We ran LDA on In incorporated on the Pt sublattice in CaF2-type PtAl2 (1/16 substitution) and found that its mean density of states in a window of roughly ±0.4 eV centred on EF is 0.367 states/eV per atom.

We ran HSE06 on Ag substituting for Ni in B2 NiAl [Pm-3m] (1 in 16) and found that its mean density of states in a window of roughly ±0.4 eV centred on EF is 0.307 states/eV per atom.

When a neutral Pd vacancy (site 3 of 5) in HfPd14Ag [P4/mmm] (32-atom cell) is calculated with optB86b-vdW, the mean density of states in a window of roughly ±0.4 eV centred on EF is 1.170 states/eV per atom.

We ran HSE06 on La6AlBi [P4/mmm] and found that its mean density of states in a window of roughly ±0.4 eV centred on EF is 1.009 states/eV per atom.

We ran r2SCAN+SOC on neutral La on the Al site (4-fold site) in tetragonal La2AuZn4Al3 [P-4m2] (30-atom supercell) and found that its mean density of states in a window of roughly ±0.4 eV centred on EF is 0.401 states/eV per atom.

When neutral Cu on the Ca site (15-fold site) in triclinic Ca3Cu8Ga3 [P-1] (28-atom supercell) is calculated with r2SCAN, the mean density of states in a window of roughly ±0.4 eV centred on EF is 0.364 states/eV per atom.

When neutral Ta on the Ru site in tetragonal TaRu2Pt [P4/mmm] (32-atom supercell) is calculated with HSE06, the mean density of states in a window of roughly ±0.4 eV centred on EF is 0.458 states/eV per atom.

We ran r2SCAN on a neutral N vacancy defect in hexagonal TaNbN2 [P-62m] (36-atom supercell) and found that its mean density of states in a window of roughly ±0.4 eV centred on EF is 0.215 states/eV per atom.

We ran HSEsol on triclinic Ru2TaNbC3 [P-1] and found that its mean density of states in a window of roughly ±0.4 eV centred on EF is 0.282 states/eV per atom.

When W substituting for Mo in Mo4GaS8 [F-43m] (25% W) is calculated with LDA, the mean density of states in a window of roughly ±0.4 eV centred on EF is 0.524 states/eV per atom, the total magnetization of the cell is 0.000 Bohr magnetons and the maximum site-projected spin moment is 0.000 Bohr magnetons.

We ran SOGGA on trigonal In5GaTe4Se2 [P3m1] and found that its mean density of states in a window of roughly ±0.4 eV centred on EF is 0.433 states/eV per atom.

We ran LDA on Pb incorporated on the Al sublattice (next to 1 Al and 11 Cu) in monoclinic Cu8Al3 [C2/m] (doped with 16.7% lead) and found that its mean density of states in a window of roughly ±0.4 eV centred on EF is 0.269 states/eV per atom.

We ran HSE03 on La incorporated on the Sr sublattice in orthorhombic Sr2Pt4GaAl3 [C222] (1/6 substitution) and found that its mean density of states in a window of roughly ±0.4 eV centred on EF is 0.445 states/eV per atom.

When Sn incorporated on the Sb sublattice in tetragonal Y2Pt9Sb [P4/mmm] (1/4 substitution) is calculated with r2SCAN, the mean density of states in a window of roughly ±0.4 eV centred on EF is 0.481 states/eV per atom.

When Lu incorporated on the La sublattice (next to 10 Mg and 3 Pd) in orthorhombic Mg4La2PtPd [Amm2] (1/6 substitution) is calculated with r2SCAN+SOC, the mean density of states in a window of roughly ±0.4 eV centred on EF is 0.530 states/eV per atom.

We ran optPBE-vdW on a neutral Zr vacancy defect (next to 6 Al, 7 Ni and 1 Pd) in trigonal Zr2PdNi3Al2 [P3m1] (32-atom supercell) and found that its mean density of states in a window of roughly ±0.4 eV centred on EF is 0.660 states/eV per atom.

When a neutral Sc vacancy (next to 1 B and 5 Cl) in Sc4BBrCl4 [C2/m] (30-atom cell) is calculated with HSE06, the mean density of states in a window of roughly ±0.4 eV centred on EF is 0.208 states/eV per atom.

We ran BEEF-vdW on neutral Ni on the Cu site (next to 6 Cu and 6 Ni) in trigonal Ni2Cu7 [P-31m] (27-atom supercell) and found that its mean density of states in a window of roughly ±0.4 eV centred on EF is 0.599 states/eV per atom.

When neutral W on the Nb site in cubic TiNbWAl [F-43m] (32-atom supercell) is calculated with HSE06, the mean density of states in a window of roughly ±0.4 eV centred on EF is 0.530 states/eV per atom.

We ran PBEsol on neutral Au on the Cu site (next to 12 Cu) in cubic AuCu7 [Fm-3m] (32-atom supercell) (remark: doubtful) and found that its mean density of states in a window of roughly ±0.4 eV centred on EF is 0.310 states/eV per atom.

When monoclinic Ti2Mo6CN3 [C2] is calculated with LDA, the mean density of states in a window of roughly ±0.4 eV centred on EF is 0.478 states/eV per atom.

We ran r2SCAN+D3(BJ)-ATM+SOC on Hf incorporated on the Ru sublattice in CsCl-type TiRu (1/16 substitution) and found that its mean density of states in a window of roughly ±0.4 eV centred on EF is 0.442 states/eV per atom.

When orthorhombic PdAg2 [Pnma] is calculated with BEEF-vdW, the mean density of states in a window of roughly ±0.4 eV centred on EF is 0.338 states/eV per atom.

We ran r2SCAN on Pd incorporated on the vanadium sublattice in cubic VIr3 [Pm-3m] (1/8 substitution) and found that its mean density of states in a window of roughly ±0.4 eV centred on EF is 0.682 states/eV per atom.